Within TPSS, CaRhAs [P42/mmc] (remark: doubtful) is found to have a reflectance at 589 nm of 51.87 %, a refractive index at 589 nm of 1.084, an extinction coefficient at 589 nm of 2.160 and a refractive index at 193 nm of 1.576.
TaIr [Pm-3m] was studied in OFR2, where its reflectance at 589 nm equals 52.34 %, its refractive index at 589 nm equals 1.239, its extinction coefficient at 589 nm equals 2.320, its refractive index at 193 nm equals 1.585 and its extinction coefficient at 193 nm equals 3.034.
Within optPBE-vdW, tetragonal LaMg$_{5}$ [No. 123] is found to have a reflectance at 589 nm of 77.48 %, a refractive index at 589 nm of 1.696, an extinction coefficient at 589 nm of 4.781, a refractive index at 193 nm of 0.280 and an extinction coefficient at 193 nm of 1.379.
Experimentally, unstrained MgAl2O4 (Fd-3m) has a refractive index of 1.72 (mean index). Within DFT-HSE06, MgAl2O4 spinel [Fd-3m] (-1.5% uniaxial strain along [111]) is found to have a reflectance at 589 nm of 5.791 %, a refractive index at 589 nm of 1.634, an extinction coefficient at 589 nm of 0.000, a refractive index at 193 nm of 1.781 and an extinction coefficient at 193 nm of 0.000.
Within DFT-r2SCAN, tetragonal Rh$_{2}$RuTi$_{3}$ [No. 123] is found to have a reflectance at 589 nm of 47.81 %, a refractive index at 193 nm of 0.881 and an extinction coefficient at 193 nm of 2.700.
Within AM05, cubic Cr$_{3}$Ge [No. 223] is found to have a reflectance at 589 nm of 67.52 %, a refractive index at 589 nm of 4.057, an extinction coefficient at 589 nm of 4.938, a refractive index at 193 nm of 1.893 and an extinction coefficient at 193 nm of 2.189.
Within DFT-PBEsol, orthorhombic HgCaGe [No. 62] is found to have a reflectance at 589 nm of 59.90 %, a refractive index at 193 nm of 0.945 and an extinction coefficient at 193 nm of 1.901.
tetragonal NbHfCa$_{2}$Se$_{6}$ [No. 123] (fixed Sr$_{2}$HfNbSe$_{6}$ cell) was studied in SOGGA, where its reflectance at 589 nm equals 34.46 %, its refractive index at 589 nm equals 2.448, its extinction coefficient at 589 nm equals 1.747, its refractive index at 193 nm equals 1.575 and its extinction coefficient at 193 nm equals 1.647.